Simulation summary

Bi2Te2BrCl [Pm] by r2SCAN+D3 → net magnetic moment 0.00 μB/atom
DyIr2B2 [Fddd] by PBE (remark: 4f moments left out) → net magnetic moment 0.00 μB/atom
CrVCl4 [C2/c] by r2SCAN+U+rVV10 → net magnetic moment 0.00 μB/atom
NiTc2O6 [P4_2/mnm] by r2SCAN+U (remark: the magnetic order is undecided) → net magnetic moment 0.22 μB/atom
LaCrOSe2 [C2/m] by r2SCAN (remark: the magnetic order is undecided) → net magnetic moment 0.00 μB/atom
VCr4GaGe2 [I4/mcm] by r2SCAN → net magnetic moment 0.00 μB/atom
Li3Co4O8 [R-3m] by r2SCAN+U → net magnetic moment 0.00 μB/atom
Na4Al3Ti3O12Cl [P-43n] by r2SCAN → net magnetic moment 0.00 μB/atom
Cs2Ti2Sb2O [C2/m] by r2SCAN (remark: the magnetic order is undecided) → net magnetic moment 0.29 μB/atom
Zr2V2MnAl [Cmcm] by r2SCAN → net magnetic moment 0.00 μB/atom
CaUAs2 [R-3m] by r2SCAN → net magnetic moment 0.00 μB/atom
ZrGeAs [P4/nmm] by PBE → net magnetic moment 0.00 μB/atom
tetragonal BaC2 [I4/mmm] by r2SCANh → net magnetic moment 0.00 μB/atom
RbNaCdTe2 [Cccm] by HSEsol → net magnetic moment 0.00 μB/atom
Na4AgHg2Cd [P-4m2] by r2SCAN → net magnetic moment 0.00 μB/atom
Na2W2O7 [I4/mmm] by r2SCAN → net magnetic moment 0.00 μB/atom
RbNiWCl6 [Pmma] by r2SCAN+U+rVV10 → net magnetic moment 0.56 μB/atom
PbAlF7 [Cmme] by r2SCAN+rVV10 → net magnetic moment 0.00 μB/atom
TiCu4Al [F-43m] by r2SCAN → net magnetic moment 0.00 μB/atom
ordered IrPSe0.5S0.5 [P2_1] by r2SCAN → net magnetic moment 0.00 μB/atom
Cs2InCrCl6 [Fm-3m] by r2SCAN+U → net magnetic moment 0.00 μB/atom
(SCl3)(SO3Cl) [P3] by r2SCAN+D4 → net magnetic moment 0.00 μB/atom
KLi5O3 [Pmma] by PBE → net magnetic moment 0.00 μB/atom
manganous oxide (MnO) [Pmn2_1] by r2SCAN+U → net magnetic moment 0.00 μB/atom